Simulation summary

compound; symmetry; case; method; remark; result
rock-salt CdSe; -; conduction electrons; r²SCAN+SOC; The undoped crystal's own electrons and holes change the coefficient by 10 μV/K or more up to 10¹⁹ per cm³ at 300 K, up to 10²⁰ at 600 K and up to 10²⁰ at 900 K, and the second set's often at heavier doping and lower temperature too. Those values, of which some even have their sign reversed, hang on the overlap, and on giving electrons and holes the same relaxation time. r2SCAN can close a real gap. HSE06 gives these bands a gap of 0.27 eV; "thermopower S with 1e+18 carriers/cm³ at 600 K 21 μV/K; thermopower S with 1e+19 carriers/cm³ at 600 K 12 μV/K; thermopower S with 1e+20 carriers/cm³ at 600 K -57 μV/K"
ZnCd4O5; I4, #79; -; r²SCAN+SOC; The undoped crystal's own electrons and holes change the coefficient by 10 μV/K or more up to 10¹⁹ per cm³ at 300 K, up to 10²⁰ at 600 K and up to 10²⁰ at 900 K, and the second set's often at heavier doping and lower temperature too. Those values, of which some even have their sign reversed, hang on the gap, and on giving electrons and holes the same relaxation time. r2SCAN usually makes a gap too narrow. HSE06 gives these bands a gap of 1.05 eV; "undoped Seebeck coefficient at 300 K -198 μV/K; undoped Seebeck coefficient at 600 K -90 μV/K; undoped Seebeck coefficient at 900 K -64 μV/K"
Fe3Mg4Yb4H22; P-43m, #215; conduction electrons; r²SCAN+SOC; The undoped crystal's own electrons and holes change the coefficient by 10 μV/K or more up to 10²¹ per cm³ at 300 K, up to 10²¹ at 600 K and up to 10²¹ at 900 K, and the second set's often at heavier doping and lower temperature too. Those values hang on the gap, and on giving electrons and holes the same relaxation time. r2SCAN can close a real gap. HSE06 gives these bands a gap of 1.35 eV; "thermopower S with 1e+18 carriers/cm³ at 600 K -104 μV/K; thermopower S with 1e+19 carriers/cm³ at 600 K -104 μV/K; thermopower S with 1e+20 carriers/cm³ at 600 K -104 μV/K; thermopower S with 1e+21 carriers/cm³ at 600 K -95 μV/K"
Bi2OS2; P4/nmm; at 300 K; r²SCAN+rVV10; -; "wavenumber below which vibrational modes carry 50% of the heat current 51 cm-1; wavenumber below which vibrational modes carry 90% of the heat current 215 cm-1"
RhBiSe; P213, #198; conduction electrons; r²SCAN+SOC; The undoped crystal's own electrons and holes change the coefficient by 10 μV/K or more up to 10¹⁸ per cm³ at 300 K, up to 10²⁰ at 600 K and up to 10²⁰ at 900 K, and the second set's often at heavier doping and lower temperature too. Those values, of which some even have their sign reversed, hang on the gap, and on giving electrons and holes the same relaxation time. r2SCAN usually makes a gap too narrow. HSE06 gives these bands a gap of 0.54 eV; "thermopower S with 1e+18 carriers/cm³ at 300 K -577 μV/K; thermopower S with 1e+19 carriers/cm³ at 300 K -428 μV/K; thermopower S with 1e+20 carriers/cm³ at 300 K -239 μV/K; thermopower S with 1e+21 carriers/cm³ at 300 K -85 μV/K"
In4GeSb2Te; I-42m; electrons; HSE06+SOC; -; "thermopower S with 1e+18 carriers/cm³ at 300 K -82 μV/K; thermopower S with 1e+19 carriers/cm³ at 300 K -32 μV/K"
GeSe; R-3m, #166; conduction electrons; HSE06+SOC; -; "thermopower S with 1e+18 carriers/cm³ at 600 K -139 μV/K; thermopower S with 1e+19 carriers/cm³ at 600 K -257 μV/K; thermopower S with 1e+20 carriers/cm³ at 600 K -194 μV/K; thermopower S with 1e+21 carriers/cm³ at 600 K -68 μV/K"
beta-HfNBr; R-3m, #166; calculated at 300 K; r²SCAN+rVV10; -; "median free path ℓ of the phonons that carry heat 40 nm; median velocity of the phonons responsible for heat conduction 2.4 km/s; median phonon lifetime (heat-carrying modes) 16 ps"
AlCa2F7; Pnma, #62; -; r²SCAN; -; "dω/dP of the highest-frequency phonon 7.2 cm-1/GPa; mode Grüneisen parameter γ of the highest optical phonon 0.82; minimum mode Grüneisen parameter for frequencies at or above 50 cm-1 -4.1; incompressibility 78 GPa"
Y2CaS4; Pnma, #62; holes in the valence band; r²SCAN+SOC; -; "peak relaxation-time-normalized power factor at 300 K 5.6 ×10¹⁰ W/(m K² s); peak relaxation-time-normalized power factor at 600 K 12 ×10¹⁰ W/(m K² s); peak relaxation-time-normalized power factor at 900 K 17 ×10¹⁰ W/(m K² s)"
PdBaGe3; I4mm, #107; -; r²SCAN; -; "ωp (E ∥ a) 5.4 eV; ωp (E ∥ c) 3.9 eV"
GdLiCl4; I41/a, #88; -; r²SCAN; -; "rms displacement of Li along c at 298 K 0.183 Å; root mean square atomic displacement (Li, ⊥ c, 298 K) 0.139 Å; rms displacement of Gd along c at 298 K 0.101 Å; root mean square atomic displacement (Gd, ⊥ c, 298 K) 0.112 Å; rms displacement of Cl along c at 298 K 0.130 Å; root mean square atomic displacement (Cl, ⊥ c, 298 K) 0.138 Å"